AgAuTe in Pc was studied in r2SCAN+rVV10, where its bulk modulus B equals 35 GPa.
KO6P2Rb in C2 was studied in HSE06, where its theoretical band gap equals 7.07 eV.
Within r2SCAN+D4, Cl4H4NP in P-1 is found to have a cell volume per atom of 17.9 Å3/atom.
Within r2SCAN+U, MnCrVO4 in Imma is found to have a cell volume per atom of 10.9 Å3/atom.